1. Cd2Cu3Co3N2 [P-4m2], +2.4% biaxial strain parallel to (001): r2SCAN DOS near EF (about ±0.2 eV) 0.404 states/eV per atom, spin polarization near the Fermi level -53.67 %, maximum spin magnetic moment on a single atom 1.223 μB
2. TiTaAl4 [Amm2]: r2SCAN DOS near EF (about ±0.2 eV) 0.377 states/eV per atom
3. AlGaCr4C2 [P-6m2]: PBEsol DOS near EF (about ±0.2 eV) 0.845 states/eV per atom
4. B2 ZrRu [Pm-3m]: r2SCAN DOS near EF (about ±0.2 eV) 0.256 states/eV per atom, average vF 7.460 10⁵ m/s, isotropic shear modulus μ (Hill approximation) 88.83 GPa, polycrystalline Young's modulus (Hill) 231.1 GPa, elastic stiffness constant C11 363.4 GPa, elastic stiffness constant C12 108.5 GPa
5. SnSi2Ge3 [P3m1], +3% (0001) biaxial strain, out-of-plane dimension fixed: LDA DOS near EF (about ±0.2 eV) 0.046 states/eV per atom
6. barium iron tantalate (Ba2FeTaO6) [P4/mmm]: LAK (remark: not the ground state) DOS near EF (about ±0.2 eV) 0.091 states/eV per atom, spin polarization near the Fermi level -56.37 %, maximum spin magnetic moment on a single atom 4.105 μB
7. VGeSi [I4mm], on the lattice of WGeSi: PBEsol DOS near EF (about ±0.2 eV) 0.446 states/eV per atom, average vF 4.752 10⁵ m/s
8. TaS2, sheet, -1% biaxial strain in its plane: MS2 DOS near EF (about ±0.2 eV) 0.466 states/eV per atom, energy relative to the unstrained structure 2.799 meV/atom, average in-plane stress σ2D (+ tensile, − compressive) -1.314 N/m
9. Ta3PtSi4 [Pm]: vdW-DF-cx DOS near EF (about ±0.2 eV) 0.497 states/eV per atom
10. AgAu5 [P2/m], +2.4% (001) biaxial strain, out-of-plane dimension fixed: PBEsol DOS near EF (about ±0.2 eV) 0.255 states/eV per atom, mean in-plane stress (negative in compression) 8.298 GPa
11. PtPd5Si3 [Amm2]: PBEsol DOS near EF (about ±0.2 eV) 0.208 states/eV per atom
12. Al2InBN4 [P3m1]: rev-vdW-DF2 DOS near EF (about ±0.2 eV) 0.141 states/eV per atom
13. ReWS4 [P-6m2]: rev-vdW-DF2 DOS near EF (about ±0.2 eV) 0.547 states/eV per atom, spin polarization near the Fermi level 15.14 %, maximum spin magnetic moment on a single atom 0.396 μB
14. CoFeVGe [F-43m], -2.25% [111] uniaxial strain: LDA DOS near EF (about ±0.2 eV) 0.532 states/eV per atom, average vF 1.921 10⁵ m/s, spin polarization near the Fermi level 76.12 %, maximum spin magnetic moment on a single atom 1.022 μB
15. NiPt2IrSi4 [Pm], -1.5% biaxial strain parallel to (100): r2SCAN DOS near EF (about ±0.2 eV) 0.222 states/eV per atom
16. Ag5Pt [P-3m1]: r2SCAN DOS near EF (about ±0.2 eV) 0.280 states/eV per atom